DFT results

At the r²SCAN+U level, MnZrO3 (R3c) shows a magnetic moment of 0.0 Bohr magnetons per atom.